When LaInGeN2O2 (space group P3m1) is calculated with hybrid DFT (HSE06), the E_f is -1.0 eV/atom. We ran MACE-MPA-0 (machine-learned potential) on Ag3InSn2 (space group P6/mmm) and found that its E_f is 0.1 eV/atom. When CrRh2Sn (space group I4/mmm) is calculated with DFT (PBEsol), the E_f is -0.3 eV/atom. We ran r²SCAN-L on TiRuNi2Si5 (space group P3m1) (remark: doubtful: it includes the strain energy of another functional's geometry) and found that its E_f is -0.3 eV/atom.